Simulation summary

reaction Rh(cod)(Cp)* + O* → Rh(Cp)* + cyclo[CH(O)CH2CH2CHCHCH2CH2CH]* on Rh(211) precovered with 7.9 O per nm², 1.78 nm² cell, cod: 1,5-cyclooctadiene
functional: optB88-vdW//rev-vdW-DF2
remark: the same calculation in rev-vdW-DF2 missed its lab check on clean surfaces' barriers; the surface itself rearranges; the layer rearranges into a higher form than its reference, and a lower one may exist; an adsorbate's ring lies on the surface, and has nearly left its metal; the barrier may be too high, as the path starts above the reactants' lowest state; the barrier may be too low, as DFT didn't follow the whole path; DFT didn't follow the whole path
activation barrier from the separately adsorbed reactants: 1.34 eV

reaction of adsorbed AlH3F with adsorbed ZrF3 to adsorbed ZrHF3 and adsorbed AlH2F on Al-terminated D0₂₃-ZrAl3(110)
functional: r2SCAN+rVV10//rev-vdW-DF2
remark: the same calculation in rev-vdW-DF2 missed its lab check
activation barrier from the separately adsorbed reactants: 0.31 eV